DFT results

formula; symmetry; system; functional; remark; result
Au₄InSb₃; No. 8; -; PBEsol; -; formation energy -0.10 eV per atom
Ca₂VO₄; -; (010) film, thickness: approx. 14 Å, indexing: ordered cell, substitution: Mg for outermost Ca; HSE12s; -; largest spin moment on one atom 0.892 μB
MoSi₂C₃; No. 186; neutral vacancy on the C sublattice (next to 4 Si), simulation box of 48 atoms; SOGGA; -; density of states within about 0.4 eV of the Fermi level 0.327 states/eV per atom
CsRbNbVN₄; No. 216; -; PBEsol; -; mean electron effective mass 0.29 electron masses
KCNSe; Pbcm; (010) surface, 10.0 Å film; r2SCAN; -; ionization potential 5.83 eV
RhF₃; No. 227; O-for-F substitution, with 8.33% oxygen; RS-DDH; -; "calculated widest gap near the Fermi level 3.450 eV; calculated gap between filled and empty levels 3.450 eV; net spin moment of the cell 1 μB; largest spin moment on one atom 0.573 μB"
MgScPt; Pnma; (001) surface, 8.3 Å film; HISS; -; density of states within about 0.2 eV of the Fermi level 0.424 states/eV per atom
Cs2Cd2OSe2; C2/m; (010) surface, 4.3 Å film; r2SCAN+D4; -; electron affinity 1.15 eV
Hf2GeSb; R3m; -; HISS; -; density of states within about 0.4 eV of the Fermi level 0.391 states/eV per atom
Hf2SnGeO8; Pm; F substituting for O (site 5 of 8), 1 in 16; r2SCAN; -; "calculated widest gap near the Fermi level 2.395 eV; calculated gap between filled and empty levels 0.000 eV"
Pd₂NiTe₄; No. 12; -; BLYP; doubtful: it includes the strain energy of another functional's geometry; formation energy -0.15 eV per atom
InGaO₃ II; -; Fe-for-Ga substitution, site fraction 1/6; HSE06; doubtful: two programs disagree under PBEsol; substitution energy 0.68 eV
MgScAu2; Fm-3m; (110) surface, 11.7 Å film; r2SCAN; doubtful; density of states within about 0.2 eV of the Fermi level 0.520 states/eV per atom
Ba₃Ti₂PbO₉; No. 164; N-for-O substitution (next to 2 Ti), site fraction 1/18; HSE06; doubtful: the run may have ended in a false, metastable or unconverged electronic or spin state; substitution energy 5.47 eV
YRu₂CP(100) surface; No. 63; slab thickness = 3.7 Å; SOGGA; -; density of states within about 0.2 eV of the Fermi level 0.524 states/eV per atom
PbCdSnSe₃; No. 5; -; r2SCANh; -; "onset of strong absorption (10 per μm) 1.718 eV; reflectance at 589 nm 45.66 %; refractive index at 589 nm 4.888; extinction coefficient at 589 nm 1.146; refractive index at 193 nm 1.167; extinction coefficient at 193 nm 1.715"
MgAg₃Zn₃; -; (0001) film, thickness: approx. 9 Å, indexing: ordered cell, substitution: Hg for outermost Ag; optPBE-vdW; -; density of states within about 0.2 eV of the Fermi level 0.329 states/eV per atom
ZrMn₂B₂(100) surface; No. 139; slab thickness = 10.1 Å; HISS; -; net magnetic moment 1.39 μB per atom
pyrite-type PdN₂; No. 205; Ca-for-Pd substitution, site fraction 1/8; MACE-MPA-0 (machine-learned potential); -; substitution energy -3.29 eV
Be₁₇Hf₂; No. 166; Zr-for-Hf substitution, site fraction 1/4; HSE06; -; substitution energy -0.17 eV
Ta₃WSe₈; -; neutral vacancy on the Se sublattice (site 3 of 4) in a sheet, simulation box of 36 atoms; r2SCAN; doubtful: a label or description may not fit the structure that was computed; work function 5.53 eV
Mo4Ni3; Cmmm; Mn substituting for Mo (15-fold site), 1 in 16; PBEsol; -; "spin polarisation near the Fermi level -3.00 %; net spin moment of the cell 3.159 μB; largest spin moment on one atom 2.889 μB"
Au₃Al₂(100) surface; No. 62; slab thickness = 17.9 Å; PBEsol; -; work function 4.42 eV
NbW3Se5Te3; Cm; neutral Te vacancy (site 3 of 3), 24-atom cell; rev-vdW-DF2; -; density of states within about 0.4 eV of the Fermi level 0.394 states/eV per atom